Computed values

compound	system	functional	remark	result
the aqueous cleavage of the Si-Si bond of Si(SiH3)(OH)2-SiH3 (a cluster model of silicon) by HF	3 further explicit waters, etchant at 1 mol/L, associative path	LC-ωPBE-D3(BJ)/SMD//B3LYP-D4	this method missed its lab check	Δ‡G at 25 °C (greatest increase from the reactants or any preceding local minimum) 91.0 kJ/mol; log10 of the Eyring rate constant per bond (s⁻¹) at 25 °C and 1 M etchant -3.1
aqueous cleavage of the Si-O bond of SiF2-O in the ring SiF2O(SiH2O)4 (a cluster model of SiO2) by H3PO4	associative attack at 1 molar etchant, with 3 more water molecules included explicitly	ωB97M-V/C-PCM//B3LYP-D4	this method missed its lab check	Δ‡G at 25 °C (greatest increase from the reactants or any preceding local minimum) 55.5 kJ/mol; log10 of the Eyring rate constant per bond (s⁻¹) at 25 °C and 1 M etchant 3.1
aqueous-phase oxidation of GeH(GeH₃)(SiH₃)-SiH₃ (a model cluster for SiGe) with H₂O₂ at the Ge-Si bond	3 additional H2O treated explicitly, etchant at 1 mol dm⁻³, oxidation in one elementary step as an alternative to the lowest route found	PBE0-D3(BJ)/SMD//B3LYP-D4	this method missed its lab check; ωB97M-V's barriers for Ge and SiGe are far above those from measured etch rates	Δ‡G at 25 °C (greatest increase from the reactants or any preceding local minimum) 119.6 kJ/mol
HF₂⁻-induced splitting of Si(GeH₃)(OH)₂-GeH₃ (SiGe model cluster) at its Si–Ge bond under aqueous conditions	no further explicit waters, etchant at 1 mol/L, associative path	r2SCAN-D4/SMD//B3LYP-D4	this method missed its lab check; with so few waters the separated reactants lie too high, so the etchant seems too reactive; ωB97M-V's barriers for Ge and SiGe are far above those from measured etch rates	Δ‡G at 25 °C (greatest increase from the reactants or any preceding local minimum) 43.1 kJ/mol; log10 of the Eyring rate constant per bond (s⁻¹) at 25 °C and 1 M etchant 5.2